1. IrCo₂Pt₃ in P3̄m1: PBEsol formation enthalpy 0.03 eV per atom
2. AlN in F-43m, (110) surface, 9.3 Å film: RPBE ionisation energy 5.57 eV; vs lab value: AlN (P63mc): ionisation energy = 9.5 eV (air-exposed epitaxial film, unchanged after sputter and anneal, synchrotron ARUPS)
3. TiReSi, thin (101̄0)-oriented layer, about 8 Å thick (on the ordered crystal's own axes), with Mo for the outermost Re: PBEsol density of electronic states g(E) within roughly 0.2 eV on either side of the Fermi level 0.912 states/eV per atom
4. ZrTiN₂O(010) surface in Cc, 8.1 Å film: PBEsol (remark: doubtful: it includes the strain energy of another functional's geometry) specific surface energy 1.40 J/m2
5. Al3As2Sb in P3m1, neutral Al vacancy (site 3 of 6), 48-atom cell: PBEsol (remark: doubtful) calculated max. energy gap near EF 0.405 eV
6. SnPS₃ in R3̄, atomically thin sheet, 1 layer: LDA hole conductivity effective mass (directional harmonic mean) 8.798 m_0
7. BiSbS₃ in Cm: PBE+D3(BJ) mean interlayer spacing ⟨d⟩ 8.801 Å
8. Bi₂Sb₂S₃Te₃ in Cm: PBE+D3(BJ) cell volume per atom 28.6 Å^3/atom